Crystal	Symmetry	Case	Method	Computed electronic band gap [eV]
monoclinic HgSbTeI(010) surface	Cm, No. 8	d_slab = 8.5 Å	HSE06	1.60
rhombohedral MgPSe3	R-3, No. 148	two-dimensional (2D) nanosheet, number of layers: 3	LDA	1.99
Pt4Ni5	I4/mmm	(100) surface, 15.6 Å film	HSE06	0.00
tetragonal Rb2PdH4(100) surface	I4/mmm, No. 139	d_slab = 9.0 Å	AM05	2.72